DFT results

Calculations on molybdenum incorporated on the tungsten sublattice (Mo_W) in Cr2W2CN3 (space group P-6m2) (doped with 25% molybdenum) with BEEF-vdW yield a density of states within about 0.4 eV of the Fermi level of 0.592 states/eV per atom.
With HSE06, we obtain for Al2Mn3B2 (space group Cmmm) a density of states within about 0.4 eV of the Fermi level of 0.227 states/eV per atom, a spin polarisation near the Fermi level of -20.14 % and a largest spin moment on one atom of 3.141 μB.
Calculations on RhCo8 (space group I4/mmm) with PBEsol (remark: doubtful) yield a density of states within about 0.4 eV of the Fermi level of 1.232 states/eV per atom.
Calculations on lithium incorporated on the gold sublattice (Li_Au) (next to 9 Au and 3 Cu) in CuAu5 (space group P-62m) (sublattice concentration 1/30) with PBEsol (remark: doubtful: the average over energy may be far from the value at the Fermi level itself, and can even change the other way) yield a density of states within about 0.4 eV of the Fermi level of 0.335 states/eV per atom.
With HSE06, we obtain for Sn3AuBa (space group I4mm) a density of states within about 0.4 eV of the Fermi level of 0.251 states/eV per atom.
With PBEsol, we obtain for FeCr3Ta2 (space group R-3m) a density of states within about 0.4 eV of the Fermi level of 1.268 states/eV per atom, a spin polarisation near the Fermi level of 7.06 % and a largest spin moment on one atom of 0.863 μB.
With r2SCAN, we obtain for Ag substituting for Pt in Pt2In3 (space group P-3m1) (5.56% Ag) a density of states within about 0.4 eV of the Fermi level of 0.223 states/eV per atom.
Calculations on a neutral Ru vacancy (site 4 of 4) in Ru6CoCuAl8 (space group P4/mmm) (32-atom cell) with r2SCAN (remark: doubtful) yield a density of states within about 0.4 eV of the Fermi level of 0.500 states/eV per atom.
With OFR2, we obtain for GaAu2LaSi (space group P4/nmm) a density of states within about 0.4 eV of the Fermi level of 0.374 states/eV per atom.
Calculations on erbium incorporated on the yttrium sublattice (Er_Y) in BiY2O2 (space group I4/mmm) (sublattice concentration 1/10) with r2SCAN yield a density of states within about 0.4 eV of the Fermi level of 0.226 states/eV per atom, a spin polarisation near the Fermi level of -47.62 %, a net spin moment of the cell of 2.75 μB and a largest spin moment on one atom of 2.686 μB.
Calculations on SnIn3Cu8 (space group P3m1) with r2SCAN+D3(BJ)-ATM yield a density of states within about 0.4 eV of the Fermi level of 0.249 states/eV per atom.
Calculations on germanium incorporated on the silicon sublattice (Ge_Si) in La5Si2Sb (space group Fmmm) (sublattice concentration 1/8) with PBEsol yield a density of states within about 0.4 eV of the Fermi level of 1.186 states/eV per atom.
With r2SCAN, we obtain for Ga substituting for Al in MoSi2-type Au2Al (space group I4/mmm) (1 in 16) a density of states within about 0.4 eV of the Fermi level of 0.231 states/eV per atom.
With PBEsol, we obtain for a neutral Cr vacancy in V6CrGe (space group Pm-3) (32-atom cell) a density of states within about 0.4 eV of the Fermi level of 1.006 states/eV per atom.
With r2SCAN, we obtain for a neutral Cu-on-Ga antisite (5-fold site) in Y2Pd4CuGa3 (space group P-4m2) (40-atom cell) a density of states within about 0.4 eV of the Fermi level of 0.482 states/eV per atom.
Calculations on CaCuSb (space group P63/mmc) with HSE06 (remark: doubtful: the average over energy may be far from the value at the Fermi level itself, and can even change the other way) yield a density of states within about 0.4 eV of the Fermi level of 0.079 states/eV per atom.
With vdW-DF-cx, we obtain for zinc incorporated on the magnesium sublattice (Zn_Mg) (4-fold site) in CuScMg2 (space group P4mm) (doped with 12.5% zinc) a density of states within about 0.4 eV of the Fermi level of 0.641 states/eV per atom.
Calculations on AlAg7 (space group Pmmm) with PBEsol yield a density of states within about 0.4 eV of the Fermi level of 0.270 states/eV per atom.
With OFR2, we obtain for a neutral W vacancy in W3Mo3Al2 (space group R32) (32-atom cell) a density of states within about 0.4 eV of the Fermi level of 0.525 states/eV per atom.
With HISS+SOC, we obtain for Al3CuAuNiZr3 (space group P3) a density of states within about 0.4 eV of the Fermi level of 0.318 states/eV per atom.
With r2SCAN+SOC, we obtain for Ba2Zn7In (space group C222) a density of states within about 0.4 eV of the Fermi level of 0.572 states/eV per atom.
Calculations on cobalt incorporated on the iron sublattice (Co_Fe) in FeNb3Zr2 (space group R-3m) (sublattice concentration 1/4) with HSE06 yield a density of states within about 0.4 eV of the Fermi level of 0.647 states/eV per atom.
Calculations on Sb substituting for Si (site 3 of 10) in Si5C (space group Cm) (1 in 30) with PBEsol yield a density of states within about 0.4 eV of the Fermi level of 0.121 states/eV per atom.
Calculations on Mo3Ta2S5Se5 (space group P1) with HSE06 yield a density of states within about 0.4 eV of the Fermi level of 0.269 states/eV per atom.
With v2-sregTM, we obtain for Sn2In3AgS8 (space group R3m) (remark: doubtful: the average over energy may be far from the value at the Fermi level itself, and can even change the other way) a density of states within about 0.4 eV of the Fermi level of 0.090 states/eV per atom.
With PBEsol, we obtain for a 2D slab of Ti2SiAsTe2 a density of states within about 0.4 eV of the Fermi level of 0.364 states/eV per atom.
Calculations on C substituting for B in Ti2TaB6 (space group P6/mmm) (1 in 18) with BEEF-vdW yield a density of states within about 0.4 eV of the Fermi level of 0.254 states/eV per atom.
Calculations on Sr2PdNi3Ge4 (space group C222) with r2SCAN yield a density of states within about 0.4 eV of the Fermi level of 0.559 states/eV per atom.
With r2SCAN, we obtain for lead incorporated on the tin sublattice (Pb_Sn) in Sn2La2Sr (space group P4/mbm) (sublattice concentration 1/12) a density of states within about 0.4 eV of the Fermi level of 0.658 states/eV per atom.
Calculations on In substituting for Cu in Ti4Cu2O (space group Fd-3m) (1 in 8) with r2SCAN yield a density of states within about 0.4 eV of the Fermi level of 0.687 states/eV per atom, a spin polarisation near the Fermi level of -16.15 %, a net spin moment of the cell of 6.023 μB and a largest spin moment on one atom of 0.490 μB.
With r2SCAN, we obtain for Nb substituting for Ti (8-fold site) in Ti5CuSb3 (space group P63/mcm) (1 in 20) a density of states within about 0.4 eV of the Fermi level of 0.650 states/eV per atom.
With r2SCAN, we obtain for a neutral scandium self-interstitial (Sc_i) in ScY3Ca4Te8 (space group R-3m) (32-atom supercell) a density of states within about 0.4 eV of the Fermi level of 0.492 states/eV per atom.